formula  space group  functional  calculated energy gap [eV]
BaF6PbSn  P4/nmm, tetragonal  r2SCAN+U  4.0